Simulation summary

We ran r2SCAN on a neutral zirconium-site vacancy (13-fold site) in Zr₆CoSn₂ (space group P-62m) (27-atom cell) and found that its average outward displacement of the defect's nearest neighbors is -0.024 Å and its greatest distance moved by any host atom is 0.191 Å.
We ran PBEsol on a neutral V-on-Si antisite (site 6 of 6) in V2Co3NiSi6 (space group R3m) (36-atom cell, from the pure elements) and found that its formation energy E_f is 2.07 eV.
We ran r2SCAN on Zr₃In₂Al (space group P4/mmm) and found that its V/N is 21.0 Å3/atom.
We ran PBEsol on a neutral hydrogen-site vacancy in Rb₃PoH (space group R-3m) (35-atom cell) and found that its net μ_spin per cell is 1 μ_B and its maximum atom-resolved spin moment is 0.019 μ_B.
We ran SOGGA on the RhCo₃Pt₂ (10-10) surface (space group P-3m1) (9.2 Å film) (remark: doubtful: it includes the strain energy of another functional's geometry) and found that its surface energy per unit area is 2.52 J/m2.
We ran HISS+SOC on a substitutional zinc impurity at the aluminum site in YAlC (space group Cmcm) (1 in 12) and found that its mean density of states in a window of roughly ±0.4 eV centred on E_F is 0.091 states/eV per atom.
When a neutral Zr-on-Ti antisite (site 1 of 3) in ZrTi3NbN5 (space group R3m) (40-atom cell) is calculated with r2SCAN+D3(BJ)-ATM, the mean density of states in a window of roughly ±0.4 eV centred on E_F is 0.379 states/eV per atom.
We ran LDA on N substituting for O in CsRb2IrO4 (space group I-4m2) (1 in 16) (remark: doubtful: the moment doesn't fit the electron count, so bands are partly filled on this k-mesh) and found that its net μ_spin per cell is 6.015 μ_B and its maximum atom-resolved spin moment is 0.923 μ_B.
When a substitutional iron impurity at the germanium site in α-quartz germanium oxide (space group P3₁21) (1 in 9) is calculated with LDA (remark: doubtful: it includes the strain energy of another functional's geometry), the ΔE_sub is 2.83 eV.
We ran HSE06 on the Sc₅Au₄In (110) surface (space group P4/mmm) (9.5 Å film) (remark: doubtful: it includes the strain energy of another functional's geometry) and found that its surface energy per unit area is 1.19 J/m2.
We ran sX-LDA on Sr₃AsBi (space group Pmmn) and found that its calculated min. direct gap is 0.925 eV.
We ran PBEsol on the CdZn₂O₃ (010) surface (space group Cc) (5.0 Å film) and found that its electron affinity is 4.47 eV.